DFT results

With DD-r2SCAN, we obtain for Cl on C's site next to interstitial H in 4H-SiC [P63mc] (on the quasi-cubic site of C, net spin 0 μB at charge +2 and 1 μB at charge +1) (remark: other motions may carry the capture; the carrier moves to other atoms on the way, and a lower barrier may exist; such barriers missed their lab check, and real ones can be far lower) a Marcus barrier for electron capture in charge state +2 of 0.11 eV.
With HISS, we obtain for interstitial O in β-Ga2O3 [C2/m] (net spin 1 μB at charge -1 and 0 μB at charge -2, in a metastable form at charge -2) (remark: one charge is never the lowest (negative U); one vibration describes it poorly; the host also self-traps holes; such barriers missed their lab check, and real ones can be far lower) a nonradiative hole capture barrier in the Marcus approximation, charge state -2 before capture of 0.18 eV.
Calculations on N on the O site (NO) in hexagonal lanthana (net spin moment: 1 μB for charge +6, 0 μB for charge +5, metastable defect configuration for charge +5) with hybrid DFT (HSE06) (remark: it has rearranged away from the named sites; one charge is never the lowest (negative U); an unsure charge correction; the host also self-traps holes; from an extrapolated curve; such barriers missed their lab check, and real ones can be far lower) yield a nonradiative hole capture barrier in the Marcus approximation, charge state +5 before capture of 0.14 eV.
Calculations on a complex of Sn on the Ga site and W on the In site (SnGa–WIn) in InGaZnO4 (IGZO) [P2/m] (cation-ordered structure, In site coordinated by 6 O, average distance 2.19 Å, total magnetic moment 1 μB for q = +3 and 2 μB for q = +2) with DD-r2SCAN (remark: the same atoms are lower as another defect; the pair isn't bound at some charges; such barriers missed their lab check, and real ones can be far lower) yield a Marcus barrier for electron capture in charge state +3 of 0.02 eV, a classical hole capture barrier at charge +2 from the configuration coordinate diagram of 0.98 eV and a nonradiative hole capture barrier in the Marcus approximation, charge state +2 before capture of 0.70 eV.
With hybrid DFT (HSE06), we obtain for Rh on Mg's site in MgO [Fm-3m] (net spin 0 μB at charge +1 and 1 μB at charge 0) (remark: such barriers missed their lab check, and real ones can be far lower) a Marcus barrier for electron capture in charge state +1 of 0.21 eV, a classical hole capture barrier at charge 0 from the configuration coordinate diagram of 0.93 eV and a nonradiative hole capture barrier in the Marcus approximation, charge state 0 before capture of 0.67 eV.
With DFT (r2SCAN), we obtain for Hf on Si's site next to a vacancy of N in beta-Si3N4 [P63/m] (on the N site with 3 Si neighbours at a mean 1.73 Å, net spin 1 μB at charge +2 and 0 μB at charge +1) (remark: one charge is never the lowest (negative U); one vibration describes it poorly; one charge would lose its carrier to a band; from an extrapolated curve; such barriers missed their lab check, and real ones can be far lower) a nonradiative hole capture barrier in the Marcus approximation, charge state +1 before capture of 0.60 eV.
With hybrid DFT (HSE06), we obtain for a complex of Fe on the Ga site and a missing N atom (FeGa–VN) in wurtzite gallium(III) nitride [P63mc] (net spin moment: 5 μB for charge +3, 4 μB for charge +2, metastable defect configuration for charge +2) (remark: the carrier moves to other atoms on the way, and a lower barrier may exist; such barriers missed their lab check, and real ones can be far lower) a Marcus barrier for electron capture in charge state +3 of 1.11 eV.
Calculations on C on O's site in monoclinic ZrO2 [P21/c] (on the O site with 3 Zr neighbours at a mean 2.09 Å, net spin 1 μB at charge +3 and 2 μB at charge +2) with DD-r2SCAN (remark: it has rearranged away from the named sites; one charge is never the lowest (negative U); the spin is unsure; other motions may carry the capture; the carrier changes its orbital on the way; one vibration describes it poorly; the host also self-traps holes; from an extrapolated curve; such barriers missed their lab check, and real ones can be far lower) yield a nonradiative hole capture barrier in the Marcus approximation, charge state +2 before capture of 0.01 eV.